DFT results

Ba2PrInSe5 (Cmc21) by r²SCAN+rVV10 → hole mass in the lightest direction 0.39 mₑ, hole mass in the heaviest direction 2.73 mₑ, density-of-states mass of the holes 1.17 mₑ, holes' distance to the next band at their edge 0.14 eV, holes' least distance to the next band, among the states near their edge 0.00 eV, distance from the holes' edge to the other spin's 0.00 eV
RaSiO3 (Pm-3m) by r²SCAN → hole mass in the lightest direction 1.23 mₑ, hole mass in the heaviest direction 1.23 mₑ, distance from the holes' edge to the other spin's 0.00 eV, holes' distance to the next band at their edge 0.00 eV
ZnTiF6 (zinc hexafluorotitanate) (R-3) by r²SCAN+U+rVV10 → hole mass in the lightest direction 3.63 mₑ, hole mass in the heaviest direction 5.46 mₑ, distance from the holes' edge to the other spin's 0.00 eV, holes' distance to the next band at their edge 0.11 eV
cubic perovskite strontium germanate by r²SCAN → hole mass in the lightest direction 1.72 mₑ, hole mass in the heaviest direction 1.72 mₑ, distance from the holes' edge to the other spin's 0.00 eV, holes' distance to the next band at their edge 0.00 eV